Formula, System, Theory, Remark, Result
Σ67(337)[1-10] symmetric tilt boundary in an fcc Cu bicrystal, -, RPBE, not checked against measurements; a lower structure may exist; the work of separation may be too high; may not be converged; may depend on the cell's size, "work of separation, W_sep 2.12 J/m2"
[1-210]-tilt (30-34) symmetric grain boundary in hexagonal close-packed ruthenium, -, DFT (PBEsol), not checked against measurements, "work of separation, W_sep 5.14 J/m2"
the Σ9 (111)/(-1-15)[1-10] asymmetric tilt grain boundary in fcc Ir, -, DFT (PBEsol), not checked against measurements, "work of separation, W_sep 4.45 J/m2"
the Σ37 (743)[-111] symmetric tilt grain boundary in diamond-cubic Si, -, DFT (r2SCAN), not checked against measurements; may depend on the cell's size, "work of separation, W_sep 2.44 J/m2"
the Σ29 (520)[001] symmetric tilt grain boundary in bcc Ta, -, RPBE, not checked against measurements; the work of separation may be too high; may not be converged, "work of separation, W_sep 3.28 J/m2"
[1-10](118) symmetric tilt grain boundary in C11b-type MoSi2, -, DFT (r2SCAN), not checked against measurements, "work of separation, W_sep 3.04 J/m2"
the bcc Mo(110) / 28.4 O atoms per nm² / fcc Cu(111) junction, "listed from the bottom up, matched at 11:14 surface cells, strained by up to 1.7%, each crystal's close-packed rows turned from the last one's by 4°", DFT (PBEsol), the same calculation in r2SCAN missed its lab check; an idealized interface; the parted faces rebuild, work of separation at the weakest cut 0.54 J/m2
Σ9 (7 7 10)/(-1 -1 14)[1-10] asymmetric tilt grain boundary in bcc Mo, -, DFT (PBEsol), not checked against measurements, "work of separation, W_sep 4.72 J/m2"
Σ51 (551)[1-10] symmetric tilt grain boundary in rock-salt TaC, -, DFT (PBEsol), not checked against measurements, "work of separation, W_sep 5.47 J/m2"
(011) twin boundary in the monoclinic phase of ZrO2, -, DFT (r2SCAN), not checked against measurements; the cut leaves faces that lie above the crystal's plain ones; may depend on the cell's size, "work of separation, W_sep 2.89 J/m2"
[1-100]-tilt (11-21) symmetric grain boundary in hexagonal close-packed osmium, -, DFT (r2SCAN), not checked against measurements, "work of separation, W_sep 7.20 J/m2"
Σ7 (111) twist grain boundary in diamond-cubic Ge, -, DFT (r2SCAN), not checked against measurements; may depend on the cell's size, "work of separation, W_sep 1.92 J/m2"
the Σ55 (756)[11-2] symmetric tilt grain boundary in bcc W, -, RPBE, not checked against measurements, "work of separation, W_sep 4.41 J/m2"
fcc-Al(111)/O/fcc-Al(111) with an interfacial O areal density of 14.5 nm⁻², "layers listed bottom-up, with close-packed rows aligned and the two leads in twin orientation", DFT (PBEsol), the same calculation in r2SCAN missed its lab check; an idealized interface; the parted faces rebuild, work of separation at the weakest cut 0.60 J/m2
the Σ9 (114)[1-10] symmetric tilt grain boundary in fcc Rh, -, RPBE, not checked against measurements, "work of separation, W_sep 3.47 J/m2"
the Σ3 (55-4)/(-1-18)[1-10] asymmetric tilt grain boundary in bcc Nb, -, RPBE, not checked against measurements, "work of separation, W_sep 3.86 J/m2"
the Σ29 (423)[11-2] symmetric tilt grain boundary in CsCl-type RuAl, -, DFT (PBEsol), not checked against measurements, "work of separation, W_sep 4.36 J/m2"
the C54 TiSi2(001) / 11.9 C atoms per nm² / C54 TiSi2(001) junction, "listed from the bottom up, close-packed rows parallel, with a the shortest axis and c the longest", DFT (r2SCAN), this method missed its lab check; an idealized interface; the parted faces rebuild; a lower structure may exist, work of separation at the weakest cut 2.56 J/m2
(40-43) twin in MoP (WC prototype), -, DFT (r2SCAN), not checked against measurements, "work of separation, W_sep 2.60 J/m2"
(431) twin/matrix interface in β-Sn, -, RPBE, not checked against measurements; a lower structure may exist; the work of separation may be too high, "work of separation, W_sep 0.56 J/m2"
Σ3 [1-10] asymmetric tilt grain boundary joining the (11-1) and (-1-15) planes in rocksalt MgO, -, DFT (r2SCAN), not checked against measurements, "work of separation, W_sep 2.10 J/m2"
twin boundary on the (411) plane in C11b WSi2, -, DFT (PBEsol), not checked against measurements; the cut leaves faces that lie above the crystal's plain ones, "work of separation, W_sep 4.03 J/m2"
the Σ59 (7-13)[11-2] symmetric tilt grain boundary in rock-salt TiN, -, DFT (r2SCAN), not checked against measurements, "work of separation, W_sep 2.36 J/m2"
[1-210]-tilt (20-23) symmetric grain boundary in hexagonal close-packed rhenium, -, DFT (PBEsol), not checked against measurements, "work of separation, W_sep 6.08 J/m2"